{"formula": "hydroxylated MgO(111) surface with 13.1 bridging OH groups per nm²", "case": "surface O atom (bonded to 2 H and 3 Mg; donating 2 H bonds to O; 0.3 Å above the adsorbate-free surface's top heavy atom) beside reacted acetylacetone (enol) (split into C5H7O2 (with no bond to the surface) and H (on O)), at a coverage of 1.09/nm²", "xc": "r2SCAN on r2SCAN+rVV10 geometries", "remark": "other products may be lower", "ground-state q_Bader(O) [e]": -1.46, "Q_Bader of O (final state, incl. core-hole charge) [e]": -0.89}
{"formula": "hydroxylated α-Al₂O₃(0001) slab carrying 15.3 bridging OH groups per square nanometer of surface", "case": "surface O atom (bonded to 2 Al, and to Sb of the adsorbate; accepting an H bond from O; level with the adsorbate-free surface's top heavy atom) beside the adsorbed product of the step O-H* + SbCl3 → O-SbCl2* + HCl, at a coverage of 0.73/nm²", "xc": "r2SCAN on r2SCAN+rVV10 geometries", "remark": "the product may have lower forms; less sure, as electrons probably drifted into a level that the hole pulls down", "Q_Bader of O (final state, incl. core-hole charge) [e]": -0.86}